Compound  System  Theory  Remark  Pair potential V(r) at r = 0.4 Å [eV]  Pair potential V(r) at r = 0.45 Å [eV]  Pair potential V(r) at r = 0.5 Å [eV]  Pair potential V(r) at r = 0.6 Å [eV]  Pair potential V(r) at r = 0.7 Å [eV]  Pair potential V(r) at r = 0.8 Å [eV]
single gas-phase pair of neutral Rh and W atoms  lowest electronic state found, relative to the separate atoms  scalar-relativistic LDA  not checked against measurements  7510.3  5205.8  3663.7  1957.0  1113.0  644.2